Computed values

Within DD-r2SCAN, a defect pair of a substitutional Se atom and a substitutional Ge atom in elemental silicon (net spin 0 μB at charge +2 and 1 μB at charge +1) (remark: such values missed their lab check) is found to have an emission width at 0 K (electron capture at charge +2) of 0.07 eV and an emission width at 0 K (hole capture at charge +1) of 0.07 eV.

Within optB88-vdW//rev-vdW-DF2, NO* → N* + O* on Ir(100) (remark: the same calculation in rev-vdW-DF2 missed its lab check) is found to have an activation barrier from the adsorbed reactant of 0.26 eV.

Within DD-RSH-CAM, an interstitial Mn atom in B20 ruthenium monosilicide (remark: a lower state may be missing; this method missed its lab check) is found to have a lowest stable charge of -1 e.

Within HSE06 ΔSCF on r2SCAN geometries, an In atom (neighbours O at 2.18, 2.19, 2.22, 2.23 and 2.37 Å; H at 1.76 Å; nearest metal Ga at 3.11 Å; 1.76 Å from the defect) at interstitial H (charge -1; as H on metal; nearest metals In at 1.8 Å, Ga at 2.9 Å, Ga at 3.0 Å, Ga at 3.2 Å and Ga at 3.3 Å) in a-In-Ga-O (cation ratio In:Ga = 1:1) (remark: not checked against measurements; a learned potential made the glass; usually not the lowest form at this charge; without the cell's charged background, about 0.2 eV higher per unit of positive charge) is found to have a core-level In 3d binding-energy shift (relative to its element's mean in the defect-free film) of -0.74 eV.

Within r2SCAN meta-GGA, an interstitial C atom in titanium disilicide (Cmcm) (another low site, C next to 3 Si and 2 Ti, 1.77 Å from the nearest ideal Ti site) (remark: rough, from a coarse k-mesh) is found to have a relaxation volume of 10.2 Å³.

the F-decorated O vacancy close to the interface of HfO$_2$ on Si(001) (1.1 Å into the amorphous HfO2 from interface 1, the upper (001) face of Si against HfO2) was studied in HISS (remark: one site in one model; includes a wider rearrangement of the stack; not checked against measurements), where its binding energy (positive if bound) relative to a free F atom (charge 0 before and after) equals 4.36 eV and its binding energy (positive if bound) relative to a free F atom (Fermi level at the CBM of Si) equals 5.23 eV.

An ordered monolayer of the carboxylic acid C19H38O2 (R-COOH → RCOO* + ½ H2, R = octadecyl) on bare Nb(110) surface (3.72 molecules per nm², 2 per cell) was studied in optB88-vdW on rev-vdW-DF2 geometries (remark: this kind of calculation missed its lab check; such changes were mostly too negative; noisy by about 0.05 eV; a carboxylate has bent over, and binds through its carbon too), where its change in work function on coating equals -0.97 eV.

A Cl atom (bonded to Mo, and to Ta of the surface; Cl-Mo 2.44 Å, Cl-surface Ta 2.41 Å; one of 2 alike) of intact adsorbed MoCl5 on bare cubic TaN(100), distorted (coverage 0.65 per nm²) was studied in r2SCAN on r2SCAN+rVV10 geometries (remark: the thin slab distorts; the surface is metastable, as it has a lower form; may be in another magnetic state), where its Bader charge of Cl (ground state) equals -0.56 e, its Bader charge of Cl (with the core hole, counting its charge) equals -0.03 e and its adsorbate's gain of Bader electrons with the core hole (which overstates the charge transfer) equals 0.66.

Si–O bond cleavage in Si(OH)$_3$-OH by F⁻ in aqueous solution (4 further explicit waters, etchant at 1 mol/L, an alternative to the lowest path found, associative path) was studied in ωB97M-V/SMD//B3LYP-D4 (remark: this method missed its lab check), where its Gibbs energy barrier at 25 °C (largest rise from the reactants or any minimum reached first) equals 73.9 kJ/mol.

Interstitial Cl in wurtzite GaN (P63mc) (charge +1, no free-carrier scattering, 1e20 defects/cm³, averaged over directions) was studied in r2SCAN + T-matrix and Boltzmann transport (remark: this method missed its lab check on dopants that give free carriers; the defect's scattering is probably a little low), where its lattice thermal conductivity at 200 K equals 87.3 W/(m K), its lattice thermal conductivity at 400 K equals 59.0 W/(m K) and its lattice thermal conductivity at 600 K equals 46.4 W/(m K).

An O atom (neighbours Ga at 1.87 Å (which has 4 O), Zn at 1.96 Å (4 O), Zn at 2.02 Å (3 O), Zn at 2.26 Å (4 O); 2.62 Å from the defect) at an O vacancy (charge 0; the missing O was bonded to 1 Ga and 2 Zn; nearest metals Ga at 1.5 Å, Zn at 1.5 Å, Zn at 1.8 Å, Ga at 3.1 Å and Zn at 3.2 Å) in a-Ga-Zn-O (cation ratio Ga:Zn = 1:5) was studied in HSE06 on r2SCAN geometries (remark: such values missed their lab check; a learned potential made the glass), where its quadrupole coupling C_Q of ¹⁷O equals 3.34 MHz and its field-gradient asymmetry η equals 0.23.

The reaction GeH2(g) + Cl* → GeH2Cl* (insertion in a surface bond) at a surface Ge atom on Cl/Ge(001)-(2×1) (2.56 nm² cell) was studied in ωB97M-V//r2SCAN+rVV10 (remark: not checked against measurements; a barrierless path may exist; a lower path may exist), where its activation barrier (largest rise from a minimum to a saddle) equals 0.06 eV.

A Pt substitutional on In in Al$_7$InN$_8$ (Cm) (an ordered alloy) was studied in r2SCAN with HSE06 band edges, where its zero phonon line (electron capture at charge +1) equals 2.87 eV, its relaxation energy (electron capture at charge +1) equals 0.58 eV, its mean phonon energy (electron capture at charge +1) equals 77 meV, its lower bound on the Huang Rhys factor (electron capture at charge +1) equals 7.5, its classical barrier to nonradiative capture (electron capture at charge +1) equals 2.28 eV and its emission width at 300 K (electron capture at charge +1) equals 0.52 eV.

Within r2SCAN on HSE06 geometries, S on P's site next to a vacancy of Ga in zinc-blende GaP (F-43m) (charge 0, spin 1, about C3v symmetry, nucleus: P with 4 Ga at 2.36 to 2.37 Å, 3.91 Å from the atom with the most spin, mean of 3 alike) is found to have a net spin on the atom (in its Voronoi cell) of 0.033 electrons.

Within HSE06 hybrid DFT, a Si vacancy defect in sinoite (disilicon dinitride oxide) (in its lowest form at each charge) (remark: not checked against measurements) is found to have a change in formation energy at a hydrostatic volume change of -1.5% (charge 0) of -136 meV, a change in formation energy at a hydrostatic volume change of +1.5% (charge 0) of 137 meV, a change in formation energy at -2% biaxial strain in the (001) plane (charge 0) of -695 meV, a change in formation energy at +2% biaxial strain in the (001) plane (charge 0) of 645 meV, a change in formation energy at -1% strain under uniaxial stress along [100] (charge 0) of -2 meV and a change in formation energy at +1% strain under uniaxial stress along [100] (charge 0) of -11 meV.

Within PBEsol on r2SCAN+rVV10 geometries, a free-standing (101) film of 6 cation layers cut from tetragonal (P42/nmc) ZrO2 (indexed on a 3.6 × 3.6 × 5.2 Å cell, bare, doped with 1 Y for Zr and 1 interstitial H per 45 Å² cell, dopants in the outermost cation layer) (remark: not checked against measurements) is found to have a solution energy (taking up bixbyite Y2O3 and H2O and giving off monoclinic ZrO2) of -1.696 eV per Y and a change on doping in the vacuum-level step (face near the dopants minus far face) of -1.24 eV.

B on Al's site next to a vacancy of N in wurtzite AlN (P63mc) (net spin 0 μB at charge +1 and 1 μB at charge 0) was studied in HSE06 hybrid DFT (remark: such barriers missed their lab check, and real ones can be far lower), where its classical capture barrier from the configuration-coordinate curves (electron capture at charge +1) equals 0.03 eV and its Marcus capture barrier (electron capture at charge +1) equals 0.00 eV.

a Si dangling bond back-bonded to three N atoms near the Si$_3$N$_4$/GaN(1$\bar{1}$00) interface (4.5 Å into the amorphous Si3N4 from interface 1) was studied in HISS (remark: one site in one model; a metastable level in HSE06; the same calculation in HSE06 missed its lab check), where its transition level above valence band of GaN (+1/0) equals 3.59 eV and its transition level above valence band of GaN (0/-1) equals 3.78 eV.

One impact of a neutral 50 eV Ar atom on fluorinated ($\bar{1}$11) surface of monoclinic HfO$_2$, carrying 18.3 F per nm², after 4.6 exchanges per nm², each of an O for 2 F (incident along the normal, on a line that passes 0.85 Å from F 2.1 Å below the top and 1.61 Å from Hf 2.9 Å below the top, slab at 0 K, depths below the host's highest atom, negative above it) was studied in r2SCAN molecular dynamics (remark: one trajectory, not a mean), where its gain in potential energy (at 315.8 fs) equals 17.73 eV and its gain in potential energy (at 399.8 fs) equals 15.42 eV.

the reaction Ru(hfac)2(CO)2* → Ru(hfac)2(CO)* + CO* on Ru(0001) precovered with 3.8 CO per nm² (1.59 nm² cell, hfac: hexafluoroacetylacetonate) was studied in r2SCAN+rVV10//rev-vdW-DF2 (remark: the same calculation in rev-vdW-DF2 missed its lab check on clean surfaces' barriers), where its activation barrier from the adsorbed reactant equals 0.14 eV and its energy of the transition state less that on the clean surface, both relative to the gas equals 0.26 eV.

Within r2SCAN meta-GGA, an O atom (bonded to 2 In and 1 Ga at 1.84 to 2.27 Å) in amorphous In-Ga-Zn oxide (In:Ga:Zn = 1:4:1) (defect-free, quenched sample 5) (remark: such values missed their lab check; a learned potential made the glass) is found to have a quadrupole coupling C_Q of ¹⁷O of 5.67 MHz and a field-gradient asymmetry η of 0.25.

Within RPBE, silicon(IV) oxide (P4$_1$2$_1$2) (α-cristobalite structure, in tension along [110], other stresses relaxed) is found to have a true tensile stress (at 1% tensile strain) of 0.61 GPa, a true tensile stress (at 2.5% tensile strain) of 1.57 GPa and a true tensile stress (at 5% tensile strain) of 3.21 GPa.

Hf$_{0.5}$Zr$_{0.5}$O$_2$ (polar orthorhombic Pca2₁) doped with Mg on 6.25% of the cation sublattice and charge-balanced by vacancies on 3.12% of O sites (clamped to the polar phase's (001) plane at 0% biaxial strain, in its own lowest orientation, one quasi-random Hf15Zr15Mg2O62 cell) was studied in DFT-LDA (remark: not checked against measurements), where its shortest edge of the pseudocubic cell equals 5.002 Å, its middle edge of the pseudocubic cell equals 5.030 Å and its longest edge of the pseudocubic cell equals 5.167 Å.

Mg on Al's site next to N on O's site in alpha-Al2O3 (R-3c) (charge +1, spin 1/2, about C1 symmetry, nucleus: N with 1 O at 1.42 Å, 2 Al at 1.93 to 2.06 Å and 1 Mg at 2.15 Å, part of the defect and with the most spin) was studied in HSE06 hybrid DFT, where its principal ¹⁴N hyperfine value (smallest in size) equals -7.74 MHz, its principal ¹⁴N hyperfine value (middle in size) equals -8.80 MHz, its principal ¹⁴N hyperfine value (largest in size) equals 111 MHz and its core-polarization part of the isotropic ¹⁴N hyperfine coupling equals -39.2 MHz.

Within optB88-vdW on rev-vdW-DF2 geometries, an ordered monolayer of the phosphonic acid C6H7O3P (R-PO(OH)2 → RPO3H* + ½ H2, R = phenyl) on bare Pd(111) surface (5.09 molecules per nm², 2 per cell) (remark: not checked against measurements; r2SCAN+rVV10's magnetism here may be an artefact; without spin, though the layer may be magnetic) is found to have a reaction energy per molecule (from the uncoated surface and the gas, negative if favourable) of -1.47 eV.

Within RPBE//rev-vdW-DF2, the reaction CCHCHCHCO* → CHCHCHC* + CO* on Pt(111) (remark: not checked against measurements) is found to have a reaction energy (each species adsorbed separately) of -0.60 eV.

A surface Cu atom (bonded to 8 Cu, and to Br of the adsorbate; level with the adsorbate-free surface's top heavy atom; one of 4 alike) beside reacted HBr (split into Br (on Cu) and H (on Cu)) on clean Cu(100) surface (coverage 0.99 per nm²) was studied in RPBE ΔSCF on r2SCAN+rVV10 geometries (remark: other products may be lower), where its core-level Cu 2p3/2 binding energy (from the Fermi level, calibrated to one measured line) equals 932.54 eV and its core-level Cu 2p3/2 binding-energy shift (relative to the substrate's own line) equals -0.27 eV.

an orthorhombic (Pca2_1) Hf$_{0.5}$Zr$_{0.5}$O$_2$(001) ferroelectric capacitor with W(110) electrodes at zero bias (8 cation planes thick, ordered alloy, bcc W strained to fit the film, abrupt single-domain model, polarization counted from cubic fluorite, with Y in place of all the outermost cations and 1/2 O removed for each outermost cation at its top interface, polarized toward the top interface) was studied in PBEsol on r2SCAN+rVV10 geometries (remark: not checked against measurements), where its out-of-plane electric field in the film (negative if it opposes the polarization) equals -1.7 MV/cm.

Within B3LYP-D4/C-PCM, transition state no. 3 for Si-O bond cleavage of the SiO$_2$ cluster model Si(OH)$_2$F-OSi(OH)$_3$ by aqueous H$_3$O⁺-assisted acid hydrolysis (1 further explicit water, etchant at 1 mol/L, associative path; at this point: H transfer) is found to have a Si-O distance (bond to the leaving group) of 1.970 Å and a magnitude of the imaginary frequency of 282 cm-1.

W on Ga's site with added H near the interface of amorphous SiO2 on β-Ga2O3(-201) (2.6 Å into the β-Ga2O3 from interface 1) was studied in HSE06 hybrid DFT (remark: one site in one model; its depth differs with its charge), where its net spin moment (charge state +1) equals 1 μB and its largest Hirshfeld spin of one atom, on W (charge state +1) equals 0.77 μB.

The removal of one surface atom as SiO(g) on O-covered buckled-dimer Si$_{0.5}$Ge$_{0.5}$(100)-p(2×2) (9.8 O per nm², starting from the bare surface) (1.23 nm² cell) was studied in rev-vdW-DF2//r2SCAN+rVV10 (remark: not checked against measurements; a rebuilt layer, which a real surface needn't reach; an upper bound; one random arrangement of the alloy), where its removal energy (at the easiest site found, with any ligands taken from the surface) equals 4.00 eV.

Within r2SCAN+rVV10, the etch step (*C)Si(OH)3 + H2O(g) → *CH + Si(OH)4(g) (H2O breaking the last Si-C back bond; once the site has reacted with 2 H2O) on 4H-SiC(0001) with a monolayer of H (one on each outermost Si atom) (0.98 nm² cell) (remark: on the hexagonally stacked one of this polytype's two terraces; so low a frequency is only rough) is found to have a lower bound on the transition state's imaginary frequency of 98 cm-1.